Calculated properties

Q: What does r²SCAN+rVV10 give for ZrSnTe4 (Cmc21)?
A: The hole eff. mass (c direction) is 0.23 m0, the hole effective mass along the b axis is 0.72 m0 and the m*h,a is 0.93 m0.

Q: What does r²SCAN+rVV10 give for NaYGe2Br8 (P-1)?
A: The hole mass 20° off [1−10] is 0.52 m0, the hole mass 27° off the a-axis is 2.1 m0 and the effective hole mass along a direction tilted 16° from the c axis is 5.2 m0.

Task: estimate the DFT-r2SCAN result for BaGa2Ge2O8 (P21/c).
Answer: effective hole mass along a direction tilted 8° from the c axis 9.5 m0, hole effective mass along the b axis 23 m0 and mh* (8° from a*) 39 m0

Task: estimate the r²SCAN+rVV10 result for Rb2Sc2SnS6 (C2/m).
Answer: hole effective mass along the b axis 0.68 m0, m*h,a 0.96 m0 and hole effective mass perpendicular to the ab plane 45 m0